Computed values

crystal, space group, system, theory, remark, result
hexagonal Mg2EuCu9, P63/mmc, -, PBE+U, -, volume per atom 15.3 Å3/atom
InGaS2, -, "sheet, on the lattice of InGaSe2", r²SCAN, doubtful, E_vac − E_CBM 4.92 eV
trigonal Cu2AuCl3, P-3m1, -, GGA-PBE, -, volume per atom 18.6 Å3/atom
orthorhombic TiMo2NbSi4, Pmm2, -, PET-MAD-S 1.6 (machine-learned potential), -, volume per atom 14.9 Å3/atom